At the HSE06@PBE level, SnTeSeO8 [P3m1] shows a theoretical smallest direct gap of 2.736 eV.
According to HSE06, argutite (GeO2) has a theoretical smallest direct gap of 3.544 eV. Measurements on it find a band gap of 4.6 eV (rutile).
According to HSE06@PBE, ordered Ge2.5Si0.5N4 [R-3m, rhombohedral] has a theoretical smallest direct gap of 3.397 eV.
According to PBE, Li3PS4 [I-42m, tetragonal] ((110) in-plane biaxial strain of +0.75%) has a theoretical smallest direct gap of 2.766 eV.